First-principles data

InAlPSb(11-20) (space group R3m), 6.3-Å-thick slab by HSEsol+SOC => calculated E<sub>gap</sub> 0.79 eV
MgFeRhPt intermetallic (space group F-43m), silver incorporated on the rhodium sublattice, on 1 of 8 sublattice sites by r2SCAN meta-GGA => length of lattice vector a 6.134 Å, average distance from the impurity site to the 8 nearest atoms 2.694 Å, volumetric strain based on volume per atom 0.994 %
hafnium zirconium nitride (HfZr<sub>7</sub>N<sub>8</sub>) (space group P-6m2), carbon incorporated on the nitrogen sublattice (site 2 of 4), 12.5% C doping by r2SCAN+SOC => mean density of states in a window of roughly ±0.4 eV centred on E<sub>F</sub> 0.249 states/eV per atom
A15 Mo<sub>3</sub>Si (space group Pm-3n), gadolinium incorporated on the molybdenum sublattice, on 1 of 24 sublattice sites by r2SCAN meta-GGA (remark: doubtful) => substitution energy 2.05 eV
La2Ni3MnSi4 (space group P-4m2) by r2SCAN meta-GGA => length of lattice vector a 4.079 Å, unit-cell edge length c 9.969 Å, crystal density 6.218 g/cm³, ⟨d<sub>NN</sub>⟩ 2.544 Å, average distance between Ni and its 4 nearest neighbours 2.381 Å
hafnium titanium nitride (Hf<sub>5</sub>TiN<sub>6</sub>) (space group P-6m2), niobium incorporated on the hafnium sublattice (site 3 of 3), on 1 of 20 sublattice sites by HSE06 hybrid DFT => mean density of states in a window of roughly ±0.4 eV centred on E<sub>F</sub> 0.198 states/eV per atom
Sc<sub>5</sub>Pd<sub>2</sub>Au intermetallic (space group I4/mcm), neutral scandium antisite on the gold site, calculated in a cell of 32 atoms by TASK => mean density of states in a window of roughly ±0.4 eV centred on E<sub>F</sub> 0.871 states/eV per atom
chalcopyrite CuGaSe2 (space group I-42d), As substituting for Se, 1 in 16 by DFT (PBEsol) => substitution energy 1.02 eV